Calculated properties

Q: What does r2SCAN+rVV10 give for polar orthorhombic (Pca21) ZrO2 with Ge on 6.25% of the cation sites, with the dopants filling adjacent cation planes in turn, normal to the polar phase's c axis (stress-free, Zr30Ge2O64 cell, uniform polarization reversal through the tetragonal structure) (remark: not checked against measurements; the path passes a structure below both polar states)?
A: The switching barrier Eb is 4.5 meV per formula unit.

Q: What does r²SCAN give for a substitutional Ir impurity at the Hf site (Ir_Hf) in m-hafnium dioxide (charge -3, atom: O with 2 Hf at 1.98 to 2.10 Å and 1 Ir at 2.01 Å, 2.0 Å from the defect)?
A: The net Bader charge on O in the ground state is -1.18 e and the defect-induced change in the Bader charge on oxygen is 0.11 e.

Task: estimate the PBE0-D3(BJ) on r2SCAN+rVV10 geometries result for one NH3 molecule in organosilica glass (SiCOH) with Si:CH3 = 3:2 (model composition Si27C18O45H54) (lowest-energy site in one cell, centered 2.44 Å from the nearest atom of the pristine glass, shortest H–H contact 2.39 Å) (remark: not checked against measurements; the glass is a bond-switching model).
Answer: solution energy E_sol (gas-phase reference, negative = bound) -0.35 eV

Q: What does r2SCAN+rVV10 on rescaled rev-vdW-DF2 geometries give for a single gallium atom substituted into the copper lattice 1.2 Å beneath the (110) face (remark: the same calculation in rev-vdW-DF2 missed its lab check on pure metals)?
A: The Ga-on-Cu defect formation energy E_f (chemical potentials: gas-phase GaH3 − 3/2 H2 for Ga, elemental solid for Cu) is -2.12 eV and the segregation energy relative to the equivalent site 3.7 Å below the surface (negative if this site is favored) is -0.17 eV.